crystal  space group  functional  average bond length from V to its 10 closest atoms [Å]
Nb<sub>3</sub>Ni<sub>8</sub>V  Immm  r2SCAN  2.528
Se<sub>4</sub>TaV<sub>5</sub>  Cmmm  r2SCAN+rVV10  2.709